First-principles data

formula, space group, system, theory, remark, substitution energy [eV]
CaCu3, No. 166, "Cd substitutional on Ca (Cd_Ca), sublattice concentration 1/8", r2SCAN meta-GGA, -, 1.22
Sc2Ni, No. 227, "Fe substitutional on Ni (Fe_Ni), sublattice concentration 1/8", GGA-PBEsol, -, 0.81
CuZrP2, P4/nmm, "Mn substituting for Cu, 1 in 8", SevenNet-l3i5 (machine-learned potential), -, -0.72
In4Al2NP5, Pm, "Si substituting for Al (site 2 of 2), 1 in 4", optB88-vdW, doubtful: it includes the strain energy of another functional's geometry, 1.61
Ge7SSe2Te4, No. 8, "As substitutional on Te (As_Te) (site 2 of 4), sublattice concentration 1/12", GGA-PBEsol, doubtful: it relaxed to a cell whose proportions differ from the given one's by over 8%, 0.59
zinc-blende Si0.5Ge0.5, -, "H substitutional on Ge (H_Ge), sublattice concentration 1/27", GGA-PBEsol, doubtful, 2.42
Cd2Zn4S3Se3, P3m1, "Sb substituting for S (site 1 of 3), 1 in 12", AM05, doubtful: it includes the strain energy of another functional's geometry, 2.50
Pb6Sn2Se7Te, Pm, "S substituting for Se (site 4 of 7), 1 in 14", vdW-DF3-opt2, doubtful: it includes the strain energy of another functional's geometry, -0.10
Ti5Cu, Cmmm, "Pt substituting for Cu, 1 in 6", r2SCAN+rVV10, -, -2.15
strontium thioaluminate, No. 66, "Zn substitutional on Al (Zn_Al), sublattice concentration 1/12", PET-OMat-S+D3(BJ) (machine-learned potential), -, 1.77
AlB2-type NbB2, P6/mmm, "In substituting for Nb, 1 in 8", TPSS, doubtful: it includes the strain energy of another functional's geometry, 5.55
Nb3MnSe6, No. 182, "S substitutional on Se (S_Se), sublattice concentration 1/24", r2SCAN+rVV10, doubtful: it includes the strain energy of another functional's geometry, -0.57
ordered Zr0.25Ti0.75N, No. 139, "C substitutional on N (C_N) (next to 4 Ti and 2 Zr), sublattice concentration 1/16", HSE06 hybrid DFT, -, 1.33
NbSeO5, P1, "Sc substituting for Nb (6-fold site), 1 in 4", HSE06 hybrid DFT, -, 0.32
Ti5Ge2Bi, Fmmm, "Zn substituting for Ge, 1 in 8", GGA-PBEsol, -, 1.72
Ti6Ni7Al16, Fm-3m, "Zn substituting for Al (12-fold site), 1 in 16", PET-OMat-S (machine-learned potential), -, 0.53
MgYAu2, No. 225, "In substitutional on Mg (In_Mg), sublattice concentration 1/8", MACE-MPA-0 (machine-learned potential), -, 0.14
LaCoBN, No. 129, "Al substitutional on B (Al_B), sublattice concentration 1/8", GGA-PBEsol, -, 1.29
L12 Ni3Ge, -, "Zn substitutional on Ge (Zn_Ge), sublattice concentration 1/8", PET-MAD-S 1.6 (machine-learned potential), -, 0.37
alpha-tantalum hemicarbide, -, "Cu substitutional on Ta (Cu_Ta), sublattice concentration 1/18", PET-OMAD-S (machine-learned potential), -, 3.06
CsAgTeS3, No. 14, "Cd substitutional on Ag (Cd_Ag), sublattice concentration 1/4", DFT-LDA, doubtful: it includes the strain energy of another functional's geometry, -0.29
GeSi5C5Sn, No. 143, "Al substitutional on Si (Al_Si) (site 1 of 3), sublattice concentration 1/15", DFT-LDA, doubtful: it includes the strain energy of another functional's geometry, 1.09
AgCu19, No. 2, "Ni substitutional on Cu (Ni_Cu) (site 9 of 10), sublattice concentration 1/38", HSE06 hybrid DFT, -, 0.22
Y8ZnAl2, No. 2, "Sr substitutional on Y (Sr_Y) (next to 2 Al, 10 Y and 1 Zn), sublattice concentration 1/24", r2SCAN meta-GGA, -, 0.70
LaAl3Si, No. 107, "Ga substitutional on Al (Ga_Al) (5-fold site), sublattice concentration 1/15", SevenNet-0 (machine-learned potential), -, -0.20
BaZnSe2, No. 84, "Sb substitutional on Zn (Sb_Zn), sublattice concentration 1/8", r2SCAN+rVV10, doubtful: it includes the strain energy of another functional's geometry, 1.97
CuCd6InO8, No. 111, "Ga substitutional on Cd (Ga_Cd) (site 3 of 3), sublattice concentration 1/12", PET-OMat-S (machine-learned potential), -, -2.03
Hf5Ti2C7, No. 2, "B substitutional on C (B_C) (site 2 of 4), sublattice concentration 1/14", HSE06 hybrid DFT, -, 1.56
InGa3N2As2, No. 6, "Se substitutional on As (Se_As) (next to 3 Ga and 1 In), sublattice concentration 1/8", r2SCAN+SOC, doubtful: it includes the strain energy of another functional's geometry, -0.53
Ga3PSb2, No. 146, "Ge substitutional on Ga (Ge_Ga) (site 3 of 4), sublattice concentration 1/24", r2SCAN+D3(BJ), doubtful, 1.26
Ca2Pt4Zn3Sn, No. 115, "In substitutional on Zn (In_Zn) (5-fold site), sublattice concentration 1/12", HSE06 hybrid DFT, doubtful: it includes the strain energy of another functional's geometry, 0.03
Sn4GeS4Se6, No. 156, "Si substitutional on Sn (Si_Sn) (site 2 of 4), sublattice concentration 1/12", SCAN+rVV10, doubtful: it includes the strain energy of another functional's geometry, -0.03